DFT results

1. cyclo[CH<sub>2</sub>CH<sub>2</sub>CH<sub>2</sub>CH<sub>2</sub>CH<sub>2</sub>CH<sub>2</sub>CH<sub>2</sub>CH<sub>2</sub>]* + * → cyclo[CH<sub>2</sub>CH<sub>2</sub>CH<sub>2</sub>CH<sub>2</sub>CH<sub>2</sub>CH<sub>2</sub>CH<sub>2</sub>CH]* + H* over Ir(111): optB88-vdW//rev-vdW-DF2 (remark: not checked against measurements) reaction energy with each species adsorbed separately 0.03 eV
2. loss of one H atom from adsorbed CH<sub>3</sub>CH<sub>2</sub>CH<sub>2</sub>CH to the surface, forming CH<sub>3</sub>CH<sub>2</sub>CH<sub>2</sub>C* and H*, on Si-terminated Mo<sub>3</sub>Si(110): optB88-vdW//rev-vdW-DF2 (remark: not checked against measurements) reaction energy with each species adsorbed separately 0.29 eV
3. the reaction CH3NHCH2CH2N(CH3)CH3* → CH3N(CH3)CH2CH2NCH3* + H* on Si-terminated CoSi2(111): RPBE//rev-vdW-DF2 (remark: not checked against measurements) reaction energy with each species adsorbed separately -0.05 eV
4. Nb(110) with 3.3 Cl per nm² on its terrace, etch step *NbCl + *Cl → NbCl2(g) (the Nb is an adatom, and takes Cl from the terrace), 1.23 nm² cell: r²SCAN+rVV10 (remark: not checked against measurements) surface reaction energy before product desorption 0.28 eV, reaction energy to the adsorbed product in its most stable configuration found 0.11 eV
5. otherwise clean Si(001)-2×1, with one C atom as the first atom's partner in its dimer, reaction Cl* + H* → HCl(g) (recombinative desorption) at neighbouring atoms of two dimers in one row (Si-Cl and Si-H), 2.36 nm² cell: rev-vdW-DF2//r²SCAN+rVV10 (remark: not checked against measurements) reaction energy ΔE<sub>r</sub> to the isolated products 2.32 eV
6. surface reaction CHCCHO_ads → CHCCH_ads + O_ads on single-crystal Cu(111): optB88-vdW//rev-vdW-DF2 (remark: not checked against measurements) reaction energy with each species adsorbed separately 0.72 eV
7. reaction Al(MeCp)I* → Al(MeCp)* + I* on Al/Sc-terminated Al3Sc(111): r²SCAN+rVV10//rev-vdW-DF2 (remark: this method puts whole depositions too far uphill; an adsorbate has partly split) reaction energy with each species adsorbed separately -0.33 eV
8. surface reaction CNH_ads → NH_ads + C<sub>ads</sub> at the Hf/N-terminated (100) surface of HfN: optB88-vdW//rev-vdW-DF2 (remark: not checked against measurements; the program warned about an electronic state) reaction energy with each species adsorbed separately 0.58 eV
9. otherwise clean 1 ML Ge/Si(001)-(2×1), reaction PH2* → PH* + H* (decomposition of an adsorbed fragment; the group's H moves to a surface Ge atom that is two bonds from its site, and its P atom bonds to a surface Ge atom that is two bonds from its site) at the two atoms of one dimer (Ge-PH2 and Ge-H), 2.36 nm² slab cell: r²SCAN+rVV10 (remark: not checked against measurements) best-site reaction energy to the product, among the sites sampled -0.05 eV
10. reaction CNH<sub>2</sub>(a) → CNH(a) + H(a) on IrSi(011), Si termination, b < a < c axis convention: rev-vdW-DF2 (remark: not checked against measurements) reaction energy with each species adsorbed separately -0.13 eV
11. the reaction CCC* → C2* + C* on Al-terminated Al3Ti(110): r²SCAN+rVV10//rev-vdW-DF2 (remark: not checked against measurements) reaction energy with each species adsorbed separately 1.74 eV
12. amorphous Si<sub>3</sub>N<sub>4</sub> surface with 4.3 NH<sub>2</sub> nm⁻² and 4.3 NH nm⁻², reaction N-H* + Ru(EtCp)2 → N-Ru(EtCp)* + EtCpH (Ru(EtCp)2 = bis(ethylcyclopentadienyl)ruthenium) at a full inhibitor layer of dichlorodimethylsilane (bound by SiMe2Cl2 + H* → SiC2H6Cl* + HCl; 2.6 per nm²), lateral cell area: 1.16 nm²: ωB97M-V//r²SCAN+rVV10 (remark: not checked against measurements; its edge-sharing tetrahedra may be unusually reactive; one patch of a glass that a learned potential made; the separated products may be too high; the slab has a lower form) reaction energy from the separated reactants to the separated products 2.19 eV
13. borophosphosilicate glass (Si<sub>28</sub>B<sub>6</sub>P<sub>4</sub>O<sub>75</sub>, B:P:Si = 3:2:14), reaction P-O + H2O → P-OH + H-O of one molecule with one P-O bond, one representative 1.56 Å P–O bond in a 151° P–O–Si linkage, with 4 O ligands on the attacked P and 1 P and 1 Si on the leaving O: PBE0-D3(BJ) on r²SCAN+rVV10 geometries (remark: the same calculation in r2SCAN+rVV10 missed its lab check on reaction energies; the glass is a bond-switching model) reaction energy ΔE referenced to the isolated molecule and the bare glass, negative if favorable -0.48 eV
14. the reaction cyclo[C(C(CH3)2)CHCHC(CH3)CHCH]* + O* → cyclo[C(C(CH2)(CH3))CHCHC(CH3)CHCH]* + OH* on Ru(0001): optB88-vdW//rev-vdW-DF2 (remark: not checked against measurements) reaction energy with each species adsorbed separately 0.36 eV
15. surface reaction CCHCHCO_ads → CCHCHC_ads + O_ads on single-crystal Rh(111): r²SCAN+rVV10//rev-vdW-DF2 (remark: not checked against measurements; the slab's lower magnetic state isn't used) reaction energy with each species adsorbed separately -0.07 eV
16. transfer of one N(CH<sub>3</sub>)<sub>2</sub> ligand from adsorbed Al(N(CH<sub>3</sub>)<sub>2</sub>)2(Me-amd) to the Al/Co-terminated CoAl(110) surface to leave adsorbed Al(N(CH<sub>3</sub>)<sub>2</sub>)(Me-amd), Me-amd: N,N'-dimethylacetamidinate: rev-vdW-DF2 (remark: this method puts whole depositions too far uphill) reaction energy with each species adsorbed separately -0.66 eV
17. otherwise H-covered Si(001)-2×1, reaction GeH3* → GeH* + H2(g) (elimination from an adsorbed fragment; the group's H leaves with one of its own H atoms) at the two atoms of one dimer (Si-GeH3 and Si-H), 2.36 nm² cell: ωB97M-V//r²SCAN+rVV10 (remark: not checked against measurements; the surface rearranged as it relaxed) reaction energy ΔE<sub>r</sub> to the isolated products 1.48 eV, ΔE<sub>rxn</sub> (adsorbed products, before desorption) 1.35 eV, product desorption energy 0.14 eV
18. amorphous WO<sub>3</sub> with 4.1 OH/nm² (model of the native oxide on W), reaction O-H* + Hf(NEtMe)4 → O-Hf(NEtMe)3* + HNEtMe (Hf(NEtMe)4 = tetrakis(ethylmethylamido)hafnium), lateral cell area: 1.46 nm²: HSE06-D3(BJ)//r²SCAN+rVV10 (remark: not checked against measurements; one patch of a glass that a learned potential made) reaction energy before product desorption, relative to the separated reactants -2.71 eV, reaction energy from the separated reactants to the separated products -1.83 eV, energy of the separated products relative to the separated reactants, with surface annealing -2.23 eV, by-product desorption energy 0.89 eV
19. the reaction NH3* + O* → NH2* + OH* on Ni/Si-terminated NiSi(010) (axes b < a < c): rev-vdW-DF2 (remark: not checked against measurements) reaction energy with each species adsorbed separately 0.18 eV
20. a-TiO<sub>2</sub> with an OH site density of 4.1 sites/nm², reaction OH* + AcOH → OAc* + H2O (AcOH = acetic acid), lateral cell area: 1.46 nm²: optB88-vdW//r²SCAN+rVV10 (remark: not checked against measurements; one patch of a glass that a learned potential made) reaction energy before product desorption, relative to the separated reactants -1.16 eV, reaction energy from the separated reactants to the separated products -0.70 eV, by-product desorption energy 0.46 eV
21. CH<sub>3</sub>CHCH<sub>3</sub>(ads) → CH<sub>3</sub>CCH<sub>3</sub>(ads) + H(ads) on CoSi(100) with mixed Co/Si termination: r²SCAN+rVV10//rev-vdW-DF2 (remark: not checked against measurements; the slab's lower magnetic state isn't used) reaction energy with each species adsorbed separately 0.24 eV
22. *CH<sub>2</sub>OH → *CHOH + *H on C54-TiSi<sub>2</sub>(111) (Si-terminated): optB88-vdW//rev-vdW-DF2 (remark: not checked against measurements) reaction energy with each species adsorbed separately 0.47 eV
23. the reaction C2H2* → 2 CH* on Mo/N-terminated β-Mo2N(001): optB88-vdW//rev-vdW-DF2 (remark: not checked against measurements) reaction energy with each species adsorbed separately -1.01 eV
24. clean (110) facet of W, reaction phenol → OPh* + H* (by O-H scission), lateral cell area: 1.13 nm²: optB88-vdW//r²SCAN+rVV10 (remark: not checked against measurements) reaction energy before product desorption, relative to the separated reactants -3.52 eV
25. surface reaction CHNHCHC_ads → CCHNHC_ads + H_ads on single-crystal Ni(111): RPBE//rev-vdW-DF2 (remark: not checked against measurements) reaction energy with each species adsorbed separately -0.28 eV
26. bare m-HfO<sub>2</sub>(001) surface, etch step (*F)3(*O)2(*OH)HfF → the surface without it + HfF4(g) (HfF4 leaving; once the site has reacted with 4 HF), lateral cell area of 1.06 nm²: rev-vdW-DF2//r²SCAN+rVV10 (remark: not checked against measurements; the surface is metastable, as it has a lower form) E<sub>rxn</sub> to the isolated products 2.92 eV, E<sub>des</sub> of the gaseous product 2.27 eV
27. loss of one H atom from adsorbed CH<sub>3</sub>NH<sub>2</sub> to the surface, forming CH<sub>2</sub>NH<sub>2</sub>* and H*, on Si-terminated NbSi<sub>2</sub>(10-12): optB88-vdW//rev-vdW-DF2 (remark: not checked against measurements; the surface itself rearranges) reaction energy with each species adsorbed separately -0.28 eV
28. SiClI<sub>2</sub>_ads → SiClI_ads + I_ads step on the Ru/Si-terminated surface of CsCl-type RuSi(110): r²SCAN+rVV10//rev-vdW-DF2 (remark: not checked against measurements) reaction energy with each species adsorbed separately 0.07 eV
29. silanol-terminated SiO<sub>2</sub>(101) in the α-cristobalite structure, α<sub>OH</sub> = 4.9 OH/nm² (single silanols only), reaction O-SiH(NMe2)2* + H2O → O-SiH(NMe2)(OH)* + HNMe2 (co-reactant's ligand exchange; following O-H* + SiH(NMe2)3 → O-SiH(NMe2)2* + HNMe2; the grafted Si is bonded to one O of the surface), 1.63 nm² slab cell: RPBE//r²SCAN+rVV10 (remark: not checked against measurements; other bonds change too) reaction energy from separated reactants to separated products -0.69 eV
30. CH<sub>3</sub>NH<sub>2</sub>* → CH<sub>3</sub>* + NH<sub>2</sub>* on Si-terminated TaSi<sub>2</sub>(10-12): r²SCAN+rVV10//rev-vdW-DF2 (remark: not checked against measurements) reaction energy with each species adsorbed separately -1.46 eV
31. AlHCl(ads) → AlCl(ads) + H(ads) on NiAl(110) with mixed Al/Ni termination: RPBE//rev-vdW-DF2 (remark: this method puts whole depositions too far uphill) reaction energy with each species adsorbed separately -0.15 eV
32. HBr* → Br* + H* on Mo(110): RPBE//rev-vdW-DF2 (remark: not checked against measurements) reaction energy with each species adsorbed separately -2.48 eV